First-principles data

BaFe2PAs [I4mm]
functional: SevenNet-0 (machine-learned potential)
bulk modulus: 65 GPa

cubic Pt₃Al₇ [Im3̄m]
functional: PBEsol
remark: doubtful: the k-mesh, or the interpolation on it, may be too coarse
density of states within about 0.4 eV of the Fermi level: 0.252 states/eV per atom